ordered BaTe0.5Se2.5(110) slab (Cm), Se-terminated, with BaSe2 beneath and, on the other side, BaSe2-terminated, with Te beneath by r2SCAN+rVV10 → averaged surface energy E_surf 0.50 J/m^2, tensile surface stress averaged over both faces and all in-plane directions 0.7 N/m
CaRuxRh1−xO3 (x = 0.75) (Pnma), substitutionally disordered alloy by r²SCAN → mean nearest-neighbour Ru–O distance 1.98 Å, mean nearest-neighbour Rh–O distance 2.04 Å
alpha-CuGaO2, Ni substitutional on Cu (Ni_Cu), in the growth that favours it most by r2SCAN with HSE06 band edges → E_f(q = +1, E_F = E_VBM) 0.57 eV, E_f(q = 0, E_F = E_VBM) 1.55 eV, E_f(q = -1, E_F = E_VBM) 3.69 eV
Cl3 F1 Fe2 (C2/m) by HSE → calculated monolayer bandgap E_g 3.67 eV
As4 Ge1 Na8 (Fd-3m) by r²SCAN → convex hull distance ΔE_hull 0.0 meV/atom, atomisation energy per atom 2.39 eV atom⁻¹, ρ 2.85 g/cm^3
BeSe (P4/nmm) by r2SCAN+rVV10 → layer exfoliation energy 15.3 meV/Å², exfoliation energy per atom 51 meV/atom, monolayer ionization energy 6.25 eV, monolayer EA 2.67 eV, monolayer thickness excluding van der Waals radii 2.68 Å
Sr2PO3N (Pnma), La on Sr's site, site 4c at 0.01 0.25 0.2 by r2SCAN with HSE06 band edges (remark: further charges may be stable) → unpaired-spin count for q = +1 0.00, unpaired-spin count for q = 0 1
Ge1 I6 K2 O18 (R-3), Pm substitutional on K (Pm_K), in equilibrium with the phases into which the crystal would decompose by r2SCAN with HSE06 band edges (remark: further charges may be stable) → formation energy with the Fermi level at midgap 2.50 eV
F3 Fe1 Na1(130) slab (Cmcm), NaF-terminated, with 2 F beneath by r2SCAN+U → site-projected magnetic moment of the outermost Fe atoms 3.40 Bohr magnetons
Sb1 Se2 (C2/m), I substitutional on Se (I_Se), site 4i at 0.35 0 0.4 by r2SCAN+rVV10 with HSE06 band edges (remark: further charges may be stable) → (+1/−1) CTL above the VBM 1.11 eV, (+1/−1) CTL below the CBM 0.10 eV
As1 Mg1 P1 Si1 (I212121), Nb substitutional on Si (Nb_Si) by r2SCAN with HSE06 band edges → unpaired-spin count for q = +1 0.00, unpaired-spin count for q = 0 1, unpaired-spin count for q = -1 2
scheelite ThGeO4(110) slab, terminated by 2 O, with ThGe beneath, from the bulk band edges by HSE → valence band maximum below the vacuum level 8.0 eV
α-CdP2, Si substitutional on P (Si_P), site 4a at 0.12 0.44 0.35, in the growth that favours it most by r2SCAN with HSE06 band edges → E_f(q = +1, E_F = E_VBM) 1.49 eV, E_f(q = 0, E_F = E_VBM) 1.56 eV, E_f(q = -1, E_F = E_VBM) 2.23 eV
Dy1 O2 Rb1 (R-3m), missing Dy atom (V_Dy) by r2SCAN with HSE06 band edges → luminescence band width at 300 K for capture of an electron by the defect with charge -2 0.59 eV
In2 Se3 Te1 Zn1 (P1), missing In atom (V_In), site 1a at 0.49 0.52 0.0 by r2SCAN+rVV10 with HSE06 band edges (remark: further charges may be stable) → unpaired-spin count for q = +2 1, unpaired-spin count for q = +1 0.00, unpaired-spin count for q = -2 1, unpaired-spin count for q = -3 0.00
YGe3 (Cmcm), (110) surface, ending in Y over Ge by r²SCAN → surface energy per unit area 1.1 J/m^2
Li3 O4 Sb1 (P2/c), missing Li atom (V_Li), site 2f at 0.5 0.89 0.25 by r2SCAN with HSE06 band edges (remark: further charges may be stable) → luminescence band width at 300 K for capture of an electron by the defect with charge 0 0.76 eV
Li2 Nb1 O6 Ta1 (R3), W substitutional on Ta (W_Ta) by r2SCAN with HSE06 band edges (remark: further charges may be stable) → FWHM at 300 K of the luminescence from hole capture by a centre of charge 0 0.59 eV
bixbyite In2O3 (Ia-3), Ga on In's site next to Si on In's site by r²SCAN → E_bind (Ga_In^0 + Si_In^+1 → (Ga_In–Si_In)^+1, positive means attraction) 0.07 eV
As1 Se3 Y4 (Pm-3m), neutral missing As atom (V_As), As-rich by r²SCAN → formation energy E_f 4.1 eV
Cd3 S2 Se1(100) slab (Fdd2), Cd3 S2 Se1-terminated, with Cd3 S2 Se1 beneath by r2SCAN+rVV10 → mean of the two principal surface stresses (tension positive) 0.2 N/m
O5 V2 (Cmcm), N substitutional on O (N_O), site 8f at 0 0.25 0.57 by r2SCAN+rVV10 with HSE06 band edges → ZPL for capture of a valence-band hole (initial charge state -1) 2.10 eV, relaxation energy for hole capture in charge state -1 0.76 eV, mean phonon energy ħω for hole capture at q = -1 69 meV, S (Huang–Rhys, lower bound) for h⁺ capture at q = -1 11.1, classical nonradiative hole-trapping barrier (defect charge -1 before capture) 0.59 eV, emission maximum assuming radiative hole capture by a center of charge -1 1.34 eV
La1 O1 P1 Zn1 (P4/nmm), hole self-trapping by r²SCAN (remark: no self-trapped carrier was found) → polaron binding energy 0.00 eV
Er3 K4 O8 Sc1 (R-3m), missing Er atom (V_Er) by HSE (remark: 4f levels left out) → (−2/−3) CTL above the VBM 1.58 eV, (−2/−3) CTL below the CBM 3.92 eV
hafnon (HfSiO4), La substitutional on Hf next to a missing O atom (La_Hf–V_O) by r²SCAN → (+1/−1) CTL above the VBM 2.83 eV, (−1/−2) CTL above the VBM 5.66 eV, (−2/−3) CTL above the VBM 6.32 eV
Cr2 Ga1 V3(100) slab (P4/mmm), terminated by 3 V, with Cr2Ga beneath and, on the other side, Cr2Ga-terminated, with 3 V beneath by r²SCAN → averaged surface energy E_surf 2.33 J/m^2, tensile surface stress averaged over both faces and all in-plane directions 1.0 N/m
Mg3Al2Si3O12 (Ia-3d), self-trapped hole by r²SCAN → polaron binding energy 1.09 eV, level position above the VBM 3.19 eV, lattice distortion energy 2.10 eV
Ba5 Cl1 O15 Re3 (P63cm), missing O atom (V_O), site 12d at 0.13 0.39 0.94 by r2SCAN with HSE06 band edges (remark: further charges may be stable) → unpaired-spin count for q = +2 0.00, unpaired-spin count for q = +1 1, unpaired-spin count for q = 0 0.00
Ge1 O6 Sr1 Te1 (P312), Al substitutional on Ge (Al_Ge) by HSE (remark: further charges may be stable) → (0/−1) CTL above the VBM 1.22 eV, (0/−1) CTL below the CBM 3.91 eV
Cd2 Hg1 Se1 Te2(110) slab (Cmc21), HgCdTeSe-terminated, with Cd beneath, from the bulk band edges by r2SCAN+rVV10 → E_vac − E_CBM 4.9 eV
Ca4 Hf1 N4(01-1) slab (P-1), Ca-terminated, with N beneath by r²SCAN → energy separation of unfilled surface states below the conduction-band bottom 0.56 eV, mean of the two principal surface stresses (tension positive) 0.8 N/m
Ga1 N1, Li substitutional on Ga next to an interstitial Li atom (Li_Ga–Li_i) by HSE → E_bind (Li_Ga^0 + Li_i^+1 → (Li_Ga–Li_i)^+1, positive means attraction) 0.80 eV, E_bind (Li_Ga^-1 + Li_i^+1 → (Li_Ga–Li_i)^0, positive means attraction) 1.17 eV, E_bind (Li_Ga^-2 + Li_i^+1 → (Li_Ga–Li_i)^-1, positive means attraction) 1.76 eV